Computed values

K2PaTeO6 [P4mm] | r2SCAN | CIE L*: 46 | colour parameter a*: -3 | b* value: -4 | C*ab: 5
Y4Ru3Au [P4/mmm] | r2SCAN | hyperbolic window width: 0.00 eV | average interband ε₂ between 800 and 2500 nm: 34
Y6SnP2S3 [C2/m] | r2SCAN | reflectance at a wavelength of 450 nm: 28 % | reflectance at a wavelength of 550 nm: 27 % | reflectance at a wavelength of 633 nm: 30 % | reflectance at a wavelength of 650 nm: 31 %
Ba3Si2N4 [Imma] | r2SCAN | Ba-5d N(EF) per eV per Ba atom: 0.57 | Si-3p N(EF) per eV per Si atom: 0.004 | N-2p N(EF) per eV per N atom: 0.022
Cu2UO2(AsO4)2 [C2/m] | r2SCAN | energy above the ground-state hull: 0.0 meV/atom | cohesive energy: 4.86 eV/atom | density: 5.29 g cm⁻³ | formation energy per atom including spin-orbit coupling: -1.705 eV/atom
VPt2Zn [P4/mmm] | r2SCAN | logarithmic volume derivative of the magnetic moment: 1.79 | bulk modulus of elasticity: 204 GPa
Ba2ZrTiN4 [P4mm] | r2SCAN | rate of change of the band gap with pressure: -10.0 meV/GPa | theoretical V(dE_g/dV): 1.04 eV | theoretical volume deformation potential of the minimum direct band gap: 1.02 eV | bulk modulus of elasticity: 104 GPa
RbSbOSe [Cc] | r2SCAN+rVV10 | energy offset between the first and second valence bands: 0.26 eV